At the r2SCAN level, an In atom (bonded to 5 O; to 6 O without the defect; 2.61 Å from the defect) at interstitial H (charge -1; as a hydroxyl; nearest metals Zn at 2.5 Å, In at 2.6 Å, Zn at 2.6 Å, In at 3.0 Å and Zn at 3.0 Å) in InGaZnO$_4$ (amorphous, low density, 4.75 g/cm³) (remark: not checked against measurements; a learned potential made the glass; it may ionize in a larger cell; metals trap two of the electrons, and in HSE06 such forms are almost never as stable as charge +1; without the cell's charged background, about 0.2 eV higher per unit of positive charge; with the core hole its sign may differ) shows an In 1s binding energy shift in the initial-state approximation, relative to the In mean in the pristine film of 0.42 eV and a ΔE$_B$(In 1s, initial state) with respect to the same site in the defect-free cell of 0.14 eV.